Ca₂SiGeO₆ in Fm-3m | AM05 | mean clamped-ion dielectric constant 4.040 | directionally averaged long-wavelength refractive index 2.010 | signed birefringence (nε − nω) 0.000
B₂AsSb in R3m, +1.5% uniaxial strain along [1-100] | r²SCAN | lattice parameter a 3.596 angstrom | c-axis lattice parameter 17.43 angstrom | crystal density 5.619 g/cm^3 | mean nearest-neighbor separation 2.125 angstrom | shortest As–neighbor distance in the first coordination shell 2.060 angstrom | d_max from As to its first coordination shell 2.184 angstrom
CaRh3Ga2 in P6/mmm | GGA-PBEsol | ρλ along the c-axis 6.177 10⁻¹⁶ Ω m² | VRH Poisson's ratio 0.296 | longitudinal wave velocity of the polycrystalline aggregate 5.386 km s⁻¹ | vt (polycrystal) 2.899 km s⁻¹ | elastic Debye temperature θD 376.0 K
Ta2CoAl3 in R-3m, +1% uniaxial strain along [11-20] | r²SCAN | min. optical phonon freq. at Γ (imag. as negative) 109.2 cm^-1
BaTl₂S₂Se₂ in Cccm | GGA-PBEsol | min. optical phonon freq. at Γ (imag. as negative) 25.43 cm^-1
PtAgC₄N₄ in Cmcm | DFT-LDA (remark: doubtful: it includes the strain energy of another functional's geometry) | ΔEf 0.48 eV/atom
Hf₂ZrZn₃Al₆ in C2/m | GGA-PBEsol | volume 16.3 A^3/atom
Pb₄SnTe₅ in I4/mmm | BLYP | volume 37.9 A^3/atom
AgHg₂InS₄ in I-42m | SOGGA (remark: without LO-TO splitting) | highest optical phonon frequency at Γ 301 cm^-1
MoAg₂Cu in I4/mmm | r²SCAN | volume 15.4 A^3/atom
YSH in P63/mmc, on the lattice of YSeH | HSE | calculated energy band gap 3.11 eV
ordered Be₂Zr₀.₅Ti₀.₅ in Immm | AM05 (remark: doubtful: it includes the strain energy of another functional's geometry) | ΔEf -0.12 eV/atom